DFT results

Within r2SCAN+U shifted to the HSE06 gap, Ag2 Co1 F7 Sc1 (space group Imma, orthorhombic) is found to have a threshold energy for direct absorption of 1 per micrometer of 4.39 eV, a calculated onset energy in excess of the band gap E$_g$ of 1.30 eV, a threshold energy for direct absorption of 10 per micrometer of 5.87 eV, a coefficient of direct absorption for 589 nm light of 0.00 per μm and an ideal solar conversion efficiency of a 0.5 micron thick PV cell without phonon-assisted absorption of 0.3 %.